CaPdScO4 (#15) was studied in r2SCAN meta-GGA, where its valence-band separation E_v1 − E_v2 within the VBM spin channel equals 0.45 eV.